clean Rh(111), surface Rh atom (bonded to 9 Rh, and to Cl of the adsorbate; 0.1 Å above the adsorbate-free surface's top heavy atom; one of 2 alike) beside intact adsorbed GaCl3, coverage 1.01 per nm² by PBEsol ΔSCF on r2SCAN+rVV10 geometries (remark: its lab check passed, but had no case like this; at best metastable, as a reacted form is lower) => binding energy of the Rh 3d5/2 photoemission line (zero at the Fermi level, calibrated using one measured line) 307.01 eV, Rh 3d5/2 BE shift from the substrate signal -0.20 eV